Simulation summary

PBEsol+D3(BJ) predicts that andalusite-type Al2GeO5 has a hole mass (harmonic mean over directions) of 2.739 m_e. PBEsol predicts that corundum-type Mg4Ta2O9 (P-3c1, trigonal) (remark: doubtful) has a hole mass (harmonic mean over directions) of 2.724 m_e.